First-principles data

- PdPt₄Ni₃ (space group No. 139), biaxial ε∥ = +1%, (110) plane: PBEsol density of states within about 0.2 eV of the Fermi level 1.527 states/eV per atom, spin polarisation near the Fermi level -35.35 %, largest spin moment on one atom 0.751 μB, energy relative to the unstrained cell 3.167 meV/atom, mean in-plane stress, positive in tension 3.852 GPa
- PbHgSe₂ (space group No. 156): PBEsol energy of formation -0.33 eV/atom
- Nb₄Ag (space group No. 87): r²SCAN+SOC energy of formation 0.18 eV/atom
- FeCoSi (space group Pnma), at 7.5 GPa: PBEsol longest distance from Si to its first shell of neighbours 2.521 Å
- Ta₅Cr₂ (space group No. 166), biaxial ε∥ = -1.5%, (0001) plane: optPBE-vdW density of states within about 0.2 eV of the Fermi level 1.184 states/eV per atom, energy relative to the unstrained cell 6.909 meV/atom, mean in-plane stress, positive in tension -4.007 GPa
- Pd₂AuSn (space group No. 123): HSE06 volume 16.9 Å³/atom
- SrYAgSe₃ (space group No. 63): PBEsol hole mass (harmonic mean over directions) 0.361 m_e
- thoreaulite (Ta₂SnO₆), -4.5% biaxial strain parallel to (010), zero out-of-plane strain: r²SCAN theoretical smallest direct gap 2.150 eV
- SnPt2Se6 (space group C2/m): rev-vdW-DF2 volume 23.5 Å³/atom
- TiSe (space group Pnma), +1.6% uniaxial strain along [001]: r²SCAN+rVV10 theoretical band gap 0.00 eV
- Mo₂WPt₆Cu₃ (space group No. 65), biaxial ε∥ = +2%, (001) plane: r²SCAN+SOC density of states within about 0.4 eV of the Fermi level 0.522 states/eV per atom
- InAl2Sb3 (space group Imm2): LDA volume 30.0 Å³/atom
- ZnV2O6 (space group Amm2): PBEsol energy of formation -2.05 eV/atom
- Ce₂N₂Cl₅ (space group No. 65), P = 1 GPa: optB88-vdW (remark: doubtful: the run may have ended in a false, metastable or unconverged electronic or spin state) volume 26.4 Å³/atom
- Ag₅Cu₃ (space group No. 107): PBEsol density of states within about 0.2 eV of the Fermi level 0.253 states/eV per atom, elastic constant C11 163.0 GPa, elastic constant C12 116.7 GPa, elastic constant C13 121.9 GPa, elastic constant C33 147.4 GPa, elastic constant C44 62.00 GPa
- LiNbO₃ (LN) (space group No. 160): r²SCAN shear modulus (Hill average) 27.88 GPa, Young's modulus (Hill average) 78.33 GPa, elastic constant C11 240.3 GPa, elastic constant C12 124.2 GPa, elastic constant C13 80.96 GPa; vs measured: LiNbO3 (R3c): Young's modulus = 170 GPa; LiNbO3 (trigonal, R3c): shear modulus = 66.2 GPa (single crystal, 293 K, Hill average of single-crystal constants, adiabatic, resonance)